Ni$_2$MoTe$_6$ (#12) by rVV10 (remark: not the ground state; doubtful: the cells may differ in a second way, such as a distortion that only some of them made, so their differences needn't come from the stated change) -> E$_f$ -0.06 eV/atom